Simulation summary

Cd7Se6Te [R3m], neutral Cd vacancy (site 7 of 7), 42-atom cell, from the pure elements by DFT (r2SCAN) => formation energy 3.8 eV
MgYRh4Sb2 [R-3m], (11-20) surface, 4.4 Å film by DFT (r2SCAN) => mean NN distance 2.616 Å, slab thickness between the outermost nuclei 2.785 Å, closest atom–atom distance 2.572 Å
LuYLa₂O₆ [P2₁/c, #14], Sr_La, 1 in 8 by DFT (PBEsol) => lattice parameter along the a axis 5.817 Å, unit-cell parameter b 6.008 Å, lattice parameter c 10.20 Å, average distance from the dopant site to its 6 nearest neighbors 2.642 Å, change in cell volume per atom 0.027 %
Ga₃ZnLa [P2₁/m, #11] by DFT (r2SCAN) => formation energy -0.5 eV atom⁻¹